compound, symmetry, system, functional, result
HfFeRhIn, F-43m, -, MACE-MPA-0 (machine-learned potential), longitudinal speed of sound in a polycrystal 4.548 km/s; transverse speed of sound in a polycrystal 2.425 km/s; elastic Debye temperature 318.0 K
Zr5N4, R-3m, at 5 GPa, r2SCAN, density of states within about 0.2 eV of the Fermi level 0.448 states/eV per atom
LaCr2Si2, I4/mmm, +0.8% uniaxial strain along [110], r2SCAN, net moment 0.0 μB per atom
Tl2LiAgBr2Cl2, Pmm2, on the lattice of Cs2LiAgBr2Cl2, r2SCAN, onset of strong absorption (10 per μm) 3.874 eV; reflectance at 589 nm 12.30 %; refractive index at 589 nm 2.081; extinction coefficient at 589 nm 0.000; refractive index at 193 nm 1.469; extinction coefficient at 193 nm 1.226
MgV4Co5, P4/mmm, -, r2SCAN, volume 12 Å³ per atom
WTiMo2O8, Cm, -, PBEsol, density of states within about 0.4 eV of the Fermi level 0.354 states/eV per atom
TiTaGe, I4/mmm, -, r2SCAN, volume 17 Å³ per atom
Pb3Cd2S5, I4/mmm, -, r2SCAN, volume 24 Å³ per atom